Simulation summary

formula & symmetry & case & method & N(E) within ~0.2 eV of EF [states/eV per atom] \\
\hline
SrPd2ZnAl & I-4m2, #119 & (100) facet, slab thickness = 6.3 Å & r²SCAN & 0.498 \\
HfZrMoIr & F-43m, #216 & (110) facet, slab thickness = 6.9 Å & PBEsol & 1.167 \\
TiMoCu & P4/nmm, #129 & (100) facet, slab thickness = 6.2 Å & HSE06 & 0.647 \\
Co3Si2 & P-3m1, #164 & (10-10) facet, slab thickness = 9.7 Å & LDA & 0.786 \\